r2SCAN meta-GGA run on Ba5Ru3O12 (Pnma) finished: Ba 5p PDOS per atom integrated over occupied states = 5.9, mean energy of the filled barium 5p states measured from the valence band edge = -12.27 eV, Ru 4d PDOS per atom integrated over occupied states = 5.7, mean energy of the filled ruthenium 4d states measured from the valence band edge = -4.64 eV, O 2p PDOS per atom integrated over occupied states = 5.0, mean energy of the filled oxygen 2p states measured from the valence band edge = -3.60 eV
r2SCAN meta-GGA run on Li₄Be₃(AsO₄)₃Cl (P4̄3n) finished: Cl 3p PDOS per atom integrated over occupied states = 5.7, mean energy of the filled chlorine 3p states measured from the valence band edge = -0.17 eV
r2SCAN meta-GGA run on ordered In₀.₇₅Ga₁.₂₅O₃ (Ia3̄d) finished: Ga 4p PDOS per atom integrated over occupied states = 0.8, mean energy of the filled gallium 4p states measured from the valence band edge = -3.10 eV, O 2p PDOS per atom integrated over occupied states = 4.9, mean energy of the filled oxygen 2p states measured from the valence band edge = -1.99 eV
r2SCAN+U run on BaLa₃Cr₃TiO₁₂ (Pmmm) finished: Cr 3d PDOS per atom integrated over occupied states = 4.1, mean energy of the filled chromium 3d states measured from the valence band edge = -2.45 eV, Ti 3d PDOS per atom integrated over occupied states = 1.9, mean energy of the filled titanium 3d states measured from the valence band edge = -4.43 eV, O 2p PDOS per atom integrated over occupied states = 5.0, mean energy of the filled oxygen 2p states measured from the valence band edge = -3.36 eV
r2SCAN meta-GGA run on WNi₅Rh₆ (C2/m) finished: W 5d PDOS per atom integrated over occupied states = 4.7, occupied W 5d band centre relative to EF = -3.69 eV, Ni 3d PDOS per atom integrated over occupied states = 8.7, occupied Ni 3d band centre relative to EF = -2.13 eV, Rh 4d PDOS per atom integrated over occupied states = 8.3, occupied Rh 4d band centre relative to EF = -3.04 eV
r2SCAN meta-GGA run on AlTaO₄ (P2₁/c) finished: Al 3p PDOS per atom integrated over occupied states = 0.6, mean energy of the filled aluminum 3p states measured from the valence band edge = -4.23 eV, Ta 5d PDOS per atom integrated over occupied states = 2.3, mean energy of the filled tantalum 5d states measured from the valence band edge = -4.52 eV, O 2p PDOS per atom integrated over occupied states = 5.0, mean energy of the filled oxygen 2p states measured from the valence band edge = -3.01 eV
r2SCAN meta-GGA run on CuMnVS₄ (Imma) finished: Cu 3d PDOS per atom integrated over occupied states = 9.6, occupied Cu 3d band centre relative to EF = -2.59 eV, Mn 3d PDOS per atom integrated over occupied states = 5.2, occupied Mn 3d band centre relative to EF = -3.78 eV, V 3d PDOS per atom integrated over occupied states = 3.7, occupied V 3d band centre relative to EF = -2.29 eV
r2SCAN+rVV10 run on ZnInAlTe2Se2 (C2) finished: Te 5s PDOS per atom integrated over occupied states = 1.7, mean energy of the filled tellurium 5s states measured from the valence band edge = -10.90 eV, Te 5p PDOS per atom integrated over occupied states = 4.5, mean energy of the filled tellurium 5p states measured from the valence band edge = -2.35 eV, Se 4p PDOS per atom integrated over occupied states = 4.7, mean energy of the filled selenium 4p states measured from the valence band edge = -2.82 eV
r2SCAN+rVV10 run on AgZr2Se4 (Fd-3m) finished: Ag 4d PDOS per atom integrated over occupied states = 9.8, occupied Ag 4d band centre relative to EF = -4.75 eV, Zr 4d PDOS per atom integrated over occupied states = 2.7, Se 4p PDOS per atom integrated over occupied states = 4.6, occupied Se 4p band centre relative to EF = -4.05 eV
r2SCAN meta-GGA run on Pr₂Fe₂Si₂C (C2/m) finished: Pr 5d PDOS per atom integrated over occupied states = 2.2, Fe 3d PDOS per atom integrated over occupied states = 6.8, occupied Fe 3d band centre relative to EF = -2.44 eV, Si 3p PDOS per atom integrated over occupied states = 3.0, occupied Si 3p band centre relative to EF = -2.78 eV, C 2p PDOS per atom integrated over occupied states = 3.2
r2SCAN+rVV10 run on BaPd₂As (I4₁/amd) finished: Ba 5p PDOS per atom integrated over occupied states = 6.0, occupied Ba 5p band centre relative to EF = -13.70 eV, Pd 4d PDOS per atom integrated over occupied states = 9.4, occupied Pd 4d band centre relative to EF = -2.71 eV, As 4s PDOS per atom integrated over occupied states = 1.6, occupied As 4s band centre relative to EF = -11.10 eV
r2SCAN+rVV10 run on C₉H₁₈ClN (P2₁) finished: C 2p PDOS per atom integrated over occupied states = 3.0, mean energy of the filled carbon 2p states measured from the valence band edge = -4.37 eV, H 1s PDOS per atom integrated over occupied states = 0.7, mean energy of the filled hydrogen 1s states measured from the valence band edge = -5.11 eV, N 2p PDOS per atom integrated over occupied states = 3.2, mean energy of the filled nitrogen 2p states measured from the valence band edge = -6.73 eV
r2SCAN meta-GGA run on orthorhombic MnCoGe finished: Mn 3d PDOS per atom integrated over occupied states = 5.7, occupied Mn 3d band centre relative to EF = -2.88 eV, Co 3d PDOS per atom integrated over occupied states = 8.0, occupied Co 3d band centre relative to EF = -1.93 eV, Ge 4s PDOS per atom integrated over occupied states = 1.5, occupied Ge 4s band centre relative to EF = -9.81 eV
r2SCAN meta-GGA run on K2Ni3Se4 (Fddd) finished: K 3p PDOS per atom integrated over occupied states = 6.0, mean energy of the filled potassium 3p states measured from the valence band edge = -14.74 eV, Ni 3d PDOS per atom integrated over occupied states = 8.8, mean energy of the filled nickel 3d states measured from the valence band edge = -1.60 eV, Se 4p PDOS per atom integrated over occupied states = 4.7, mean energy of the filled selenium 4p states measured from the valence band edge = -3.61 eV
r2SCAN meta-GGA run on LaCu2AlS4 (I222) finished: S 3p PDOS per atom integrated over occupied states = 4.8, mean energy of the filled sulfur 3p states measured from the valence band edge = -4.63 eV
r2SCAN+rVV10 run on Rb2NiMnS4 (Fddd) finished: S 3p PDOS per atom integrated over occupied states = 4.8, occupied S 3p band centre relative to EF = -2.91 eV